optPBE-vdW gives the (100) surface of Pd8SbTe2 (C2/m) (14.2 Å film) (remark: doubtful: it includes the strain energy of another functional's geometry) a surface energy γ of 0.61 J/m2. mBEEF gives a (110) slab of Ba2Se3 (No. 109) (t_film = 12.8 Å) an electron affinity χ of 3.41 eV. DFT-HSE06 predicts that neutral antisite gallium on the arsenic sublattice (Ga_As) (next to 4 Ga) in In3Ga4P5As2 (No. 8) (calculated in a cell of 42 atoms) (remark: doubtful: the moment doesn't fit the electron count, so bands are partly filled on this k-mesh) has a calculated ε(lowest unoccupied) − ε(highest occupied) of 0.000 eV, a total magnetic moment per cell of 1 μ_B and a max. atomic spin moment ms of 0.094 μ_B. vdW-DF3-opt1 gives the (010) surface of W7Ag (Cmmm) (6.6 Å film) (remark: doubtful: it includes the strain energy of another functional's geometry) a surface energy γ of 3.17 J/m2. DFT-PBEsol gives a neutral missing selenium atom (V_Se) (next to 1 Sb and 2 Ti) in a sheet of TiSbSe4 (calculated in a cell of 36 atoms) an average DOS within approximately ±0.4 eV of the Fermi level of 0.323 states/eV per atom. DFT-PBEsol predicts that a (110) slab of chalcopyrite CuGaSe2 (t_film = 4.0 Å) has a mean nearest-neighbour (NN) spacing of 2.349 Å, a film thickness measured between the outermost atomic centers of 2.812 Å and a shortest interatomic contact of 2.321 Å. DFT-PBEsol predicts that RbAu3Se2 (P-3m1) has a bulk modulus B of 16 GPa. GW (G₀W₀@r2SCAN) predicts that a neutral missing oxygen atom (V_O) (site 3 of 4) in KSO4 (No. 2) (calculated in a cell of 24 atoms) has a calculated widest DOS gap near the Fermi level EF of 7.627 eV and a calculated ε(lowest unoccupied) − ε(highest occupied) of 7.627 eV.